Within ωB97M-V/SMD//B3LYP-D4 with no outer waters, aqueous [Pt(CH2N5)(OH)(H2O)2] (square planar, singlet, ligand bound by 1 ring N; ligand, in any protonation state: 5-aminotetrazolate) is found to have a Pt IAO atomic charge of 0.84 e, an intrinsic atomic orbital charge on the 5-aminotetrazolate ligand of -0.63 e, an average IAO charge per water ligand of 0.17 e, an IAO partial charge of the OH ligand of -0.55 e and a net atomic charge of the most positive H from IAO population analysis of 0.448 e.